LDA run on Sn2Te3 [R-3m], sheet, 3 layers finished: workfunction = 5.01 eV
PBEsol run on CoMgO6Y2 [R-3], (11-20) surface plane, 10.8 Å slab finished: workfunction = 5.60 eV
r2SCAN run on IrNbTaTi [F-43m], (110) surface plane, 8.9 Å slab finished: workfunction = 4.46 eV
PBEsol run on VTe5 [Cmcm], sheet, 1 layer (remark: doubtful: the k-mesh, or the interpolation on it, may be too coarse) finished: workfunction = 4.39 eV
HSE06 run on CuY3 [P4/mmm], (110) surface plane, 9.8 Å slab finished: workfunction = 2.80 eV
HISS run on N4Sc3Zr2 [R-3m], (10-11) surface plane, 8.3 Å slab finished: workfunction = 3.71 eV
r2SCAN+D3(BJ)-ATM run on Pt4S2Se3Te3, Br substitutional on Te (site 1 of 3) in a sheet, 1 of 6 replaced (remark: doubtful) finished: workfunction = 4.20 eV
BEEF-vdW run on MnRh3Pt [P21/m], (010) surface, 7.6 Å film (remark: not the ground state) finished: workfunction = 5.13 eV
r2SCAN+D3(BJ) run on IrSnS4 [C2/m], sheet, 1 layer finished: workfunction = 6.51 eV
HISS run on As2In3P [P-3m1], (10-10) surface plane, 3.4 Å slab finished: workfunction = 4.46 eV
r2SCAN run on AsSU [P4/nmm], (100) surface plane, 3.8 Å slab (remark: doubtful) finished: workfunction = 5.24 eV
HSE06 run on InRh2Y3 [P4/mmm], (110) surface plane, 7.2 Å slab finished: workfunction = 3.48 eV
BEEF-vdW run on Au3In5Sb [Imm2], (010) surface plane, 13.9 Å slab finished: workfunction = 4.21 eV
r2SCAN run on CaCo2Si2 [I4/mmm], (100) surface plane, 9.6 Å slab finished: workfunction = 4.11 eV
r2SCAN+rVV10 run on RuCoGaGe [F-43m], (110) surface, 10.4 Å film finished: workfunction = 4.88 eV
HSE06 run on AgHfMgZr [P4mm], (110) surface plane, 11.1 Å slab finished: workfunction = 3.74 eV
rev-vdW-DF2 run on FeNiPt2, (100) surface slab, with a thickness of about 9 Å finished: workfunction = 5.26 eV
PBEsol run on CoCu2Pt [P4mm], (110) surface plane, 7.5 Å slab finished: workfunction = 5.05 eV
BEEF-vdW run on Zr2N [I41/amd], (110) surface, 7.9 Å film finished: workfunction = 3.41 eV
HSE06 run on BaNi2SbSn [P4/nmm], (100) surface plane, 6.8 Å slab finished: workfunction = 3.38 eV
r2SCAN run on MoRu [C2], (100) surface, 14.0 Å film finished: workfunction = 4.25 eV
r2SCAN+rVV10 run on SnY4Zn3 [R-3m], (10-10) surface plane, 7.3 Å slab finished: workfunction = 3.41 eV
LDA run on As2CuU [P4/nmm], (100) surface plane, 5.9 Å slab finished: workfunction = 4.09 eV
PBEsol run on Ni2P2Sr [I4/mmm], (100) surface plane, 11.7 Å slab finished: workfunction = 3.77 eV